First-principles data

Crystal & Space group & Case & Theory & Average DOS within approximately ±0.2 eV of the Fermi level [states/eV per atom] \\
\hline
Ta4NbMo5 & P4/mmm & (101) surface, 9.4 Å film & MVS & 0.797 \\